[r2SCAN ΔSCF on r2SCAN+rVV10 geometries] clean m-HfO2(-111), F atom (in F5W; bonded to W, and to Hf of the surface; F-W 2.13 Å, F-surface Hf 2.17 Å) of the adsorbed product of the step WF6 → WF5* + F*, adsorbed at a surface density of 0.76 × 10¹⁴ per cm² (remark: its lab check passed, but had no case like this; the product may have lower forms): core-level F 1s binding energy (from the vacuum level of the adsorbate-free surface, calibrated to one measured line) = 690.38 eV